rev-vdW-DF2 run on MoOF adsorbed on Mo(111) finished: d_min(Mo_ads-Mo_surf) = 2.52 Å, shortest interfacial F–Mo bond, adsorbate F to surface Mo = 2.15 Å, shortest interfacial O–Mo bond, adsorbate O to surface Mo = 2.07 Å, d_Mo–F of the adsorbed species = 2.05 Å, d_Mo–O of the adsorbed species = 1.95 Å
rev-vdW-DF2 run on Mo(CH3NCH2)(N(CH3)2) adsorbed on Mo/N-terminated β-Mo2N(001) finished: d_min(Mo_ads-Mo_surf) = 2.42 Å, shortest interfacial N–Mo bond, adsorbate N to surface Mo = 2.17 Å, longest Mo–C bond in the adsorbed species = 2.49 Å, d_Mo–N of the adsorbed species = 2.09 Å, longest C–N bond in the adsorbed species = 1.47 Å, d_Mo–H of the adsorbed species = 2.06 Å